With LDA, we obtain for W3Si2Ge4 (C2) (remark: doubtful: it includes the strain energy of another functional's geometry) an energy of mixing from WSi2 and WGe2 in the P6222 structure of 23.06 meV/atom.